First-principles data

r2SCAN+rVV10 predicts that a shorted capacitor of wurtzite ZnO (0001) between CoAl(110) electrodes (8 cation planes thick, CsCl-type CoAl strained to fit the film, single domain, at the interface that the polarization points away from) (remark: not checked against measurements; an interface reacted) has an interfacial Zn–Co contact density (Zn in the film, Co in the electrode) of 11.1 per nm², a minimum distance between Zn in the film and Co in the electrode of 2.51 Å, an average Zn(film)–Co(electrode) contact distance of 2.62 Å, an interfacial Zn–Al contact density (Zn in the film, Al in the electrode) of 11.1 per nm², a minimum distance between Zn in the film and Al in the electrode of 2.71 Å and an average Zn(film)–Al(electrode) contact distance of 2.80 Å.